Computed values

- polar orthorhombic HfO2 (space group 29) with a cation-site Sn fraction of 6.25%, (001) layer under equibiaxial strain of +2%, one Hf30Sn2O64 special quasi-random cell, domain-wall-free switching with interchange of spacer and polar sublayers: HSE06 on r²SCAN+rVV10 geometries calculated band gap (at the transition state) 5.76 eV
- polar o-HfO2 with 6.25% of the cations replaced by Sr and 3.12% of the O sites left vacant as compensation, in-plane lattice fixed to the polar phase's (111) plane at -2% biaxial strain, most stable orientation of this phase, one Hf30Sr2O62 special quasirandom structure: HSE06 on r²SCAN+rVV10 geometries (remark: not checked against measurements) calculated band gap (counting any defect levels) 5.43 eV